Calculated properties

At the DD-PBE0 on HSE06 geometries level, an Ag atom occupying a Si lattice site (AgSi) in beta-Si3N4 (charge -1, spin 1, about Cs symmetry, nucleus: Si with 4 N at 1.67 to 1.74 Å, 3.2 Å from the atom with the most spin) (remark: the isotropic part lacks core polarization) shows an isotropic hyperfine constant a(²⁹Si) of 5.68 MHz and a silicon-29 dipolar hyperfine coupling constant (A∥ − A_iso)/2 of -0.99 MHz.